Within PBE+U, Ba3VIr2O9 (P63/mmc) is found to have a volume of 13.6 Å³/atom.
Within DFT (PBEsol), AlGaIn2O4 (P-3m1) (remark: without LO-TO splitting) is found to have a highest zone-center phonon frequency of 697 cm-1.
Sc2YN3 (C2/m) was studied in r2SCAN meta-GGA, where its hole mass (harmonic mean over directions) equals 0.361 m_e.
Within PET-OMat-S (machine-learned potential), Sn4Ir3Co (R3) is found to have a formation energy of -0.04 eV/atom.